Simulation summary

Calculations on Ag2TlCsSe2 (space group P2_1/m, monoclinic) with r²SCAN+rVV10 yield a formation energy from the elements of -0.56 eV/atom. With DFT-r2SCAN, we obtain for Mn2RbAsO (space group I4mm, tetragonal) a formation energy from the elements of -1.02 eV/atom. With DFT-r2SCAN, we obtain for rock-salt TbN a formation energy from the elements of -1.94 eV/atom. Measurements on it find a formation enthalpy of -332 kJ/mol, or -1.72 eV/atom (rock salt). With DFT-r2SCAN, we obtain for Te2Cl (space group Pnma, orthorhombic) a formation energy from the elements of -0.30 eV/atom. With r²SCAN+D4, we obtain for NH4HPI3 (space group P-1, triclinic) a formation energy from the elements of -0.31 eV/atom. With DFT-r2SCAN, we obtain for CuF2 (space group Pna21) a formation energy from the elements of -1.82 eV/atom. When CuF2 (P21/c) is measured, the formation enthalpy is -126.9 kcal/mol (298 K). Calculations on CuSi4P3 (space group Pmm2, orthorhombic) with DFT-r2SCAN yield a formation energy from the elements of -0.19 eV/atom. With DFT-r2SCAN, we obtain for LiSiB (space group F-43m, cubic) a formation energy from the elements of -0.18 eV/atom. Calculations on ReKCl6 (space group C2/c, monoclinic) with DFT-r2SCAN yield a formation energy from the elements of -1.21 eV/atom. With DFT-r2SCAN, we obtain for Ir2SbAsTe2 (space group P2_1, monoclinic) a formation energy from the elements of -0.47 eV/atom. With r²SCAN+U, we obtain for NiY2BaO5 (space group Immm, orthorhombic) a formation energy from the elements of -3.13 eV/atom. Calculations on RuNbGe (space group Pnma, orthorhombic) (no spin) with DFT-r2SCAN yield a formation energy from the elements of -0.46 eV/atom.